DFT results

With r2SCAN, we obtain for the Si_Ga substitutional defect near the SiO$_2$/GaN interface, polar-face model (3.3 Å into GaN from interface 1, Ga-polarity (0001) face of GaN touching SiO$_2$, 4 bonds to N) (remark: one site in one model; the same calculation in HSE06 missed its lab check) a thermodynamic charge-state transition energy (+1/0) from the valence band top of GaN of 2.24 eV.